Calculated properties

PBEsol on HSE06 geometries run on B4 ZnO, Ga_Zn-Ag_Zn complex, charge +1, spin 1/2, about C1 symmetry, nucleus: Zn with 4 O at 1.96 to 1.99 Å, 3.08 Å from the atom with the most spin finished: quadrupole coupling eQVzz/h of ⁶⁷Zn = 6.78 MHz, net spin on the atom (in its Voronoi cell) = 0.010 electrons